DFT results

- hexagonal Ti2SnP (P63/mmc, No. 194): PET-OMat-S (machine-learned potential) average volume per atom 18.1 Å3/atom